Simulation summary

Compound & Symmetry & System & expt. & Theory & Remark & Result \\
\hline
Fe$_{5}$Ni$_{3}$ & Cmmm & - & - & RPBE & on (221) & double-layer capacitance (RPBE) 22.6 μF/cm²; potential of zero charge (RPBE) -0.24 V \\
ScCo$_{6}$As$_{4}$(20$\bar{2}$1) & P$\bar{6}$m2 & - & - & RPBE & - & DFT (RPBE) adsorption energy for H* -0.81 eV; DFT (RPBE) adsorption energy for O* -1.03 eV; difference in energy of adsorption (H minus O) at the GGA-RPBE level 0.22 eV \\
In$_{2}$GeS & I$\bar{4}$2d & - & - & DFT-r2SCAN & - & volume 27.8 Å3/atom \\
Gd$_{2}$MoO$_{6}$(42$\bar{1}$) & C2/c & - & - & r²SCAN+U & - & specific surface energy 0.83 J m-2 \\
Ag16PtTa15O48 & R-3 & - & - & DFT-r2SCAN & - & site magnetic moment (max.) 0.12 Bohr magnetons; μ$_{0M}$ 0.01 T; magnetic energy difference ΔE = E$_{other}$ − E$_{FM}$ (lowest-energy other order) 7 meV per magnetic atom \\
n = 3 Ruddlesden–Popper Sr$_{4}$Ti$_{3}$O$_{10}$ & - & Ag interstitial & - & the study of a defect (r²SCAN, against HSE06's band edges) & - & defect formation enthalpy at mid-gap E$_{F}$ under the growth conditions most favourable to the defect 3.36 eV; interstitial E$_{f}$ at E$_{F}$ = E$_{g}$/2 (elemental chemical potential) 3.36 eV \\
Cs₃ErTe₃ & C2/m & - & - & DFT-r2SCAN & - & bulk elastic modulus 12 GPa \\
Sc$_{8}$FeCu$_{2}$ & C2/m & - & - & DFT-r2SCAN & - & enthalpy of formation -0.11 eV/atom \\
alpha-thorium & - & - & linear thermal expansion coefficient = 12.5 10⁻⁶/K (fcc, 293 K) & DFT-r2SCAN & - & mean linear thermal expansion coefficient at 300 K within the full quasi-harmonic approximation (r2SCAN) 12.5 10⁻⁶/K; degree of cancellation of the positive thermal expansivity contribution by negative-γ phonon modes at T = 300 K (r2SCAN meta-GGA) 0.00 % \\
Cr$_{2}$MnFeAl$_{2}$(110) & P4mm & - & - & DFT-r2SCAN & - & workfunction 4.57 eV \\
PbLa2O2 & I4/mmm & - & - & DFT-r2SCAN & - & bulk elastic modulus 54 GPa \\
ordered CdTe$_{0.2}$Se$_{0.8}$(10$\bar{1}$0) & P3m1 & - & - & r²SCAN+rVV10 & - & specific surface energy 0.39 J m-2 \\
K2NiF4-type Ba$_{2}$ZrO$_{4}$ & - & O self-interstitial & - & the study of a defect in DD-RSH-CAM (with r²SCAN's lattice and size correction) & - & DD-RSH-CAM acceptor ionisation energy of the defect, measured from the valence band edge 3.47 eV; DD-RSH-CAM depth of the defect's deepest level from the nearer band edge 2.47 eV \\
Pd7In5 & C2/m & - & - & DFT-r2SCAN & - & ρ 10.69 g cm⁻³; E$_{compound}$ − E$_{competing}$ phases 32 meV atom⁻¹; energy of cohesion 3.94 eV/atom; electronic DOS g(E$_{F}$) 0.38 per eV per atom \\
SmCuAl & P$\bar{6}$2m & - & - & DFT-r2SCAN & - & bulk elastic modulus 81 GPa \\
hcp yttrium & P6$_{3}$/mmc & - & - & DFT-r2SCAN & - & elongation of the equilibrium morphology 1; Wulff shape flatness 1.01; Wulff area fraction of the main facet family 45 %; weighted surface energy of the Wulff shape 1.04 J m-2; formation energy of a 5 nm nanoparticle 0.275 eV/atom; ECS sphericity 0.96 \\
Tl2SnSb2Te6 & P-31m & - & - & r²SCAN+rVV10 & - & electronic DOS g(E$_{F}$) 0.35 per eV per atom \\
CuCd$_{2}$AlTe$_{4}$ & I$\bar{4}$2m & - & - & r²SCAN+rVV10 & - & contribution of {001} to the surface area of the equilibrium crystal shape (ECS) 3.1 % \\
Sc3MoN4 & I-43m & - & - & HSEsol & - & computed minimum direct band gap 1.57 eV; ρ 5.64 g cm⁻³ \\
NbNi$_{6}$Te$_{2}$ & I4mm & compare: mixture & - & LDA against the same mixture relaxed again & - & LDA decomposition energy (compound minus competing-phase mixture) -15 meV atom⁻¹ \\
Ca3NiV12O32 & C2/m & - & - & r²SCAN+U & - & shear elastic modulus 43 GPa; Young's modulus E 109 GPa \\
AgBiBr4 & P2/m & - & - & r²SCAN+rVV10 & - & bulk elastic modulus 18 GPa \\
CsSmO₂ & #194 & neutral O monovacancy, at the O-rich extreme & - & DFT-r2SCAN & - & energy of formation 6.60 eV \\
Rb$_{2}$ZrTe$_{3}$ & P2$_{1}$/c & - & - & r²SCAN+rVV10 & - & volume 38.0 Å3/atom \\
Bi$_{2}$NiO$_{6}$ & P4$_{2}$/mnm & - & - & r²SCAN+U (on a learned potential's structures, which DFT didn't relax again where its forces were small, with any size correction from that potential's own relaxations) & - & oxygen vacancy migration energy for three-dimensional diffusion 1.18 eV \\
CuC$_{2}$H$_{4}$SI & P$\bar{1}$ & - & - & DFT-r2SCAN & - & high-frequency dielectric constant ε$_{∞}$ (r2SCAN) 3.82 \\
4H-silicon carbide & - & - & - & a search for surface states (r²SCAN) & may differ on a face or cut of like energy & computed band gap narrowing due to unoccupied surface states 0.98 eV; computed extent of occupied surface states into the band gap 0.36 eV; computed total in-gap energy width of surface states 1.34 eV \\
HfCd & P4/nmm & - & - & DFT-r2SCAN & - & volume 21.3 Å3/atom \\
Ho$_{3}$ScO$_{6}$ & R$\bar{3}$ & - & - & DFT-r2SCAN & - & STH level depth 1.41 eV; hole self-trapping energy 0.442 eV \\
austenitic Ni$_{2}$MnGa(110) & - & - & - & DFT-r2SCAN & - & specific surface energy 1.65 J m-2 \\
Sb$_{4}$Te$_{3}$ & R$\bar{3}$m & - & - & r²SCAN+D4 & - & elongation of the equilibrium morphology 1; Wulff shape flatness 2.19; Wulff area fraction of the main facet family 44 %; weighted surface energy of the Wulff shape 0.28 J m-2; formation energy of a 5 nm nanoparticle 0.001 eV/atom \\
CaAg$_{2}$Bi$_{2}$(021) & Cmcm & - & - & r²SCAN+rVV10 & - & specific surface energy 0.76 J m-2 \\